r2SCAN predicts that a Ga atom (bonded to 5 O; to 4 O without the defect; 2.29 Å from the defect) at interstitial H (charge -1; as a hydroxyl; nearest metals Ga at 2.3 Å, Ga at 2.7 Å, Ga at 2.7 Å, Ga at 2.7 Å and In at 2.8 Å) in amorphous ternary oxide containing indium and gallium in a mole ratio of 1 to 5 (remark: such values missed their lab check; a learned potential made the glass; metals trap two of the electrons, and in HSE06 such forms are almost never as stable as charge +1; includes a lasting rearrangement of the glass) has a ⁷¹Ga quadrupole coupling C_Q (eQV_zz/h) of 9.4 MHz and a quadrupolar asymmetry parameter ηQ of 0.75.
HSE06 on r²SCAN geometries gives a Ga atom (bonded to 4 O; to 5 O without the defect; 2.27 Å from the defect) at an O vacancy with one H 3.4 Å away (charge -1; as H on metal; the missing O was bonded to 2 Ga and 2 Zn; the metals nearest to the vacant site are Zn at 1.3 Å, Zn at 1.6 Å, Ga at 2.3 Å, In at 2.8 Å and Ga at 3.2 Å) in a-InGaZnO₄ obtained at a quenching rate of 3 K ps⁻¹ (remark: such values missed their lab check; a learned potential made the glass; it may ionize in a larger cell; metals trap two of the electrons, and in HSE06 such forms are almost never as stable as charge +1) a ⁷¹Ga quadrupole coupling C_Q (eQV_zz/h) of 20.3 MHz.